First-principles data

Calculations on cubic Mo<sub>2</sub>Ti [Fd-3m] with EAM (force field) (remark: without LO-TO splitting) yield a maximum zone-center phonon frequency (no LO-TO splitting) of 322 1/cm. With MACE-MPA-0 (machine-learned potential), we obtain for cubic CoGaGeRu [F-43m] (remark: without LO-TO splitting) a maximum zone-center phonon frequency (no LO-TO splitting) of 198 1/cm. Calculations on cubic InIrMgZr [F-43m] (+3% uniaxial strain along [110], other dimensions held) with r²SCAN (remark: without LO-TO splitting) yield a maximum zone-center phonon frequency (no LO-TO splitting) of 293 1/cm. With PET-OMat-S (machine-learned potential), we obtain for monoclinic Ag<sub>4</sub>CsKRb<sub>2</sub>Te<sub>4</sub> [C2/m] (remark: without LO-TO splitting) a maximum zone-center phonon frequency (no LO-TO splitting) of 135 1/cm. Calculations on tetragonal Pd<sub>2</sub>Ti [I4/mmm] (-2% uniaxial strain along [001]) with HSE06 (remark: without LO-TO splitting) yield a maximum zone-center phonon frequency (no LO-TO splitting) of 221 1/cm. Calculations on tetragonal ClCs<sub>4</sub>I<sub>4</sub>Tl [I4] (-1.6% uniaxial strain along [100]) with PET-OMAD-S (machine-learned potential) (remark: without LO-TO splitting) yield a maximum zone-center phonon frequency (no LO-TO splitting) of 111 1/cm. Calculations on tetragonal BrLaO<sub>2</sub>Pb [I4mm] (+2% biaxial strain in the (001) plane) with PBEsol (remark: without LO-TO splitting) yield a maximum zone-center phonon frequency (no LO-TO splitting) of 403 1/cm. Calculations on orthorhombic Ge<sub>2</sub>Pb<sub>2</sub>Sn [Imm2] with PET-MAD-S 1.6 (machine-learned potential) (remark: without LO-TO splitting) yield a maximum zone-center phonon frequency (no LO-TO splitting) of 228 1/cm. With rev-vdW-DF2, we obtain for PtSSe [C2/m] (remark: without LO-TO splitting) a maximum zone-center phonon frequency (no LO-TO splitting) of 328 1/cm. With MACE-MPA-0+D3(BJ) (machine-learned potential), we obtain for monoclinic CaO<sub>6</sub>SrTeZn [Cm] (remark: without LO-TO splitting) a maximum zone-center phonon frequency (no LO-TO splitting) of 708 1/cm. With HSE06, we obtain for MgRuSn [Pmmm] (on the lattice of MgRuGa) (remark: without LO-TO splitting) a maximum zone-center phonon frequency (no LO-TO splitting) of 375 1/cm. Calculations on trigonal C<sub>4</sub>TaTi<sub>2</sub>W [P3m1] with PET-OMat-S (machine-learned potential) (remark: without LO-TO splitting) yield a maximum zone-center phonon frequency (no LO-TO splitting) of 713 1/cm.